DFT results

| Crystal | System | Functional | Remark | Harmonic wavenumber (intensity-weighted mean) [cm-1] |
|---|---|---|---|---|
| alpha-cristobalite SiO$_2$ (101) surface carrying 4.9 × 10¹⁴ single silanols/cm² | band of the O-H stretch of weakly hydrogen-bonded OH bonded to Si (4 modes per cell) at the reacting site before the step O-MoOCl3* + NH3 → O-MoOCl2(NH2)* + HCl (earlier: MoOCl4 binds at O-H and loses Cl as HCl), cell covering 1.6 square nanometres | DFT-PBEsol | such values missed their lab check in r2SCAN+rVV10 | 3593 |